DFT results

crystal; symmetry; case; method; result
Sc-Rh-Al-Sn compound Sc3RhAl3Sn2; -; (10-10) thin film, about 12 Å thick (on the ordered crystal's own axes), with Lu for the outermost Sc; DFT (PBEsol); "average nearest-neighbor distance 2.681 Å; out-of-plane distance between the outermost atoms 10.65 Å; shortest interatomic distance between a substituted site and the remainder of the film 2.727 Å"
Al5Ga2PAs6; Cm; neutral Ga-on-Al antisite (GaAl) (site 5 of 5), 28-atom cell; HSE06 hybrid DFT; "mean outward relaxation of the nearest neighbours around the defect 0.004 Å; maximum host-atom displacement 0.004 Å"